First-principles data

H-terminated Ge(100)-(2×1) (one H per dimer atom), etch step (*Ge)2(*GeH)Ge(OH) + H2O(g) + H2O(g) → (*Ge)2Ge(OH)2 + *GeH2 + H2O(g) (H2O breaking the Ge-Ge dimer bond, with a second H2O as the proton's relay), computational cell spanning 1.28 nm² in the surface plane
functional: r2SCAN+rVV10
r(Ge–O) (newly formed bond, product): 1.79 Å
r(Ge–H) (newly formed bond, product): 1.54 Å